compound & system & theory & zero-point correction to the activation barrier (from the adsorbed state) [eV] & zero-point correction to the transition-state energy (relative to the separated reactants) [eV] & zero-point correction to the reaction energy (from the separated reactants to the separated products) [eV] \\
\hline
α-cristobalite SiO2(101) with 4.9 single silanols per nm² & reaction O-GaMe2* + glycol → O-GaMe(OCH2CH2OH)* + CH4 (co-reactant's ligand exchange; following O-H* + GaMe3 → O-GaMe2* + CH4; the grafted Ga is bonded to one O and one OH of the surface), 1.63 nm² cell & r2SCAN+rVV10 & -0.19 & -0.17 & -0.07 \\